The (010) surface of HfTiGe4 (Amm2) (3.7 Å film) was studied in DFT-r2SCAN (remark: doubtful: it includes the strain energy of another functional's geometry), where its surface energy γ equals 1.57 J/m2.
Within DFT-PBEsol, a (001) thin film of ZrWSi (film thickness ~8 Å, plane indexed on the ordered lattice) is found to have a density of electronic states g(E) within roughly 0.2 eV on either side of the Fermi level of 0.687 states/eV per atom.
Within PBEsol+U, a Ti-for-vanadium substitution (Ti_V) (site 2 of 2) in orthorhombic HfV2MoO10 (#31) (substituted fraction x = 1/4) is found to have a largest atomic spin magnetic moment of 0.161 μ_B.
Within DFT-PBEsol, the tetragonal YFeB (101) surface (#129) (12.7 Å thick) is found to have an E_vac − EF of 4.25 eV.
tetragonal Zr3Pd2In (#123) was studied in DFT-PBEsol, where its incompressibility equals 118 GPa.
Within SevenNet-l3i5+D3(BJ) (machine-learned potential), HfPt2S2Se4 (C2/m) is found to have a mean atomic volume of 20.8 Å3/atom.
A neutral Cs vacancy defect (Vac_Cs) (site 1 of 3) in tetragonal Cs3KS2 (#115) (cell size N_atoms = 24) was studied in DFT-HSE06 (remark: doubtful: the k-mesh, or the interpolation on it, may be too coarse), where its calculated maximum gap around the Fermi energy equals 2.534 eV.
Within DD-r2SCANH, tetragonal Al5AsSb4 (#82) is found to have a calculated maximum gap around the Fermi energy of 1.970 eV and a calculated E_gap (HOMO-LUMO) of 1.970 eV.
Within DFT-HSE06, a Ge-for-Sn substitution (Ge_Sn) in kesterite Ag2ZnSnS4 (substituted fraction x = 1/4) is found to have a calculated maximum gap around the Fermi energy of 1.786 eV and a calculated E_gap (HOMO-LUMO) of 1.786 eV.
the orthorhombic CoSe2 (010) surface (#58) (11.4 Å thick) was studied in BEEF-vdW, where its surface energy γ equals 0.41 J/m2.
Within DFT-HSE06, the tetragonal Sr2Cu2CoO2S2 (100) surface (#139) (3.8 Å thick) is found to have a density of electronic states g(E) within roughly 0.2 eV on either side of the Fermi level of 0.187 states/eV per atom, an electron spin polarization in an energy window around EF of -50.83 % and a largest atomic spin magnetic moment of 2.414 μ_B.
cubic ZrIrPdAl (#216) was studied in DFT-HSE06, where its density of electronic states g(E) within roughly 0.2 eV on either side of the Fermi level equals 0.422 states/eV per atom and its average electron speed at the Fermi level equals 6.086 10⁵ m/s.
the orthorhombic SrCaZnAs2 (010) surface (#36) (8.2 Å thick) was studied in DFT-HSE06, where its surface energy γ equals 0.79 J/m2.
Within r2SCAN-L, hexagonal Sc2TiB6 (#191) is found to have a density of electronic states g(E) within roughly 0.2 eV on either side of the Fermi level of 0.275 states/eV per atom.
Within MACE-MPA-0 (machine-learned potential), tetragonal RbAuO (#139) is found to have a shear modulus (VRH average) of 11.50 GPa, a VRH-averaged elastic modulus E of 30.42 GPa, an elastic stiffness c11 of 48.29 GPa, an elastic stiffness c12 of 22.11 GPa, an elastic stiffness c13 of 15.85 GPa and an elastic stiffness c33 of 53.38 GPa.
NbVO5 (P4/nmm) was studied in DFT (LDA) (remark: doubtful: it includes the strain energy of another functional's geometry), where its E_f equals -2.83 eV/atom.
orthorhombic HgZn2S3 (#36) was studied in HSE12, where its calculated minimum direct band gap equals 2.164 eV.
Neutral Sb on the Ag site (Sb_Ag) (6-fold site) in trigonal LaAg3Sb2 (#164) (36-atom supercell, elemental reference states) was studied in SevenNet-l3i5 (machine-learned potential), where its energy of formation equals 0.94 eV.
Within SCAN+rVV10, a Bi-for-S substitution (Bi_S) in monoclinic Ag2In2STe3 (#5) (substituted fraction x = 1/4) is found to have a calculated E_gap (HOMO-LUMO) of 0.000 eV.
Within SOGGA, tetragonal Zr4Cu4Si3GeAs4 (#121) is found to have a calculated Eg of 0.00 eV.
A neutral Te-on-Cr antisite in MnCr2TeO8 (Cmmm) (24-atom cell) was studied in PBEsol+DMFT (remark: not the ground state), where its long-time d-shell moment in the paramagnet (maximum over sites) equals 2.841 μ_B and its largest instantaneous d-shell magnetic moment equals 3.022 μ_B.
LaCo2Ga5 (Immm) was studied in DFT-r2SCAN, where its mean atomic volume equals 16.8 Å3/atom.
Within vdW-DF3-opt2, a neutral Ta vacancy (6-fold site) in Zr2Ta4C5Si (Pm) (24-atom cell) is found to have a density of electronic states g(E) within roughly 0.4 eV on either side of the Fermi level of 0.308 states/eV per atom.
Within vdW-DF3-opt2, the (001) surface of Hf2NiC (Cmcm) (6.7 Å film) (remark: doubtful: it includes the strain energy of another functional's geometry) is found to have a surface energy γ of 2.75 J/m2.
the tetragonal LaNiAs2 (100) surface (#129) (4.0 Å thick) was studied in DFT-HSE06 (remark: doubtful), where its E_vac − EF equals 4.31 eV.
Within DFT-PBEsol, tetragonal FeNi6 (#139) is found to have a wavenumber of the lowest-lying optical phonon at the Brillouin zone centre (negative if imaginary) of 101.9 1/cm.
A Pb-for-Ge substitution (Pb_Ge) in tetragonal BaPdGeSi2 (#107) (substituted fraction x = 1/5) was studied in PET-OMat-S (machine-learned potential), where its ΔE_sub equals 0.55 eV.
orthorhombic NiPt3Ag5 (#44) was studied in SevenNet-l3i5 (machine-learned potential), where its shear modulus (VRH average) equals 30.55 GPa, its VRH-averaged elastic modulus E equals 84.90 GPa, its highest Gamma-point phonon wavenumber of the calculated cell equals 168.4 1/cm, its E_mix (ref. Ni4Ag5 and Pt4Ag5, both I4/mmm) equals -30.86 meV/atom, its Poisson's ratio (Hill) equals 0.390 and its longitudinal wave speed cL in a polycrystal equals 3.577 km s⁻¹.
Within DFT-PBEsol, rhombohedral Ba2SrZn2Ga2 (#166) (remark: without LO-TO splitting) is found to have a highest-frequency Γ mode without LO–TO splitting of 170 1/cm.
Within DFT-r2SCAN, a neutral Al vacancy defect (Vac_Al) (site 1 of 2) in orthorhombic PdAl3 (#62) (cell size N_atoms = 32) is found to have a mean outward relaxation of the nearest neighbours around the defect of -0.014 Å and a maximum atomic displacement in the host lattice of 0.150 Å.
tetragonal Pd2ZnIn (#123) was studied in r2SCAN-L, where its density of electronic states g(E) within roughly 0.4 eV on either side of the Fermi level equals 0.382 states/eV per atom.
Within DFT-PBEsol, the tetragonal ZrTaCoSi2 (100) surface (#119) (7.5 Å thick) is found to have a magnetic moment per atom of 0.01 μ_B/atom.